Calculated properties

compound  space group  method  result
rhombohedral TmLu₃Al₈  R3m, no. 160  r2SCAN  spin polarisation of the current, negative for the minority spin 0.00 %; lowest plasma frequency of any direction 3.78 eV; highest plasma frequency of any direction 4.03 eV; resistivity times mean free path 15.5 10⁻¹⁶ Ω m²; resistivity times mean free path, along the best axis 14.9 10⁻¹⁶ Ω m²; resistivity times mean free path, along the worst axis 16.7 10⁻¹⁶ Ω m²
garnet-type La₃Lu₂Ga₃O₁₂  -  r2SCAN  bulk modulus 145 GPa
(112̄)-oriented triclinic Pd₄Sb surface  P1̄, no. 2  r2SCAN  surface energy 1.19 J/m²
Ca9Si4O16(O2)  P21  HSE06  calculated band gap 5.06 eV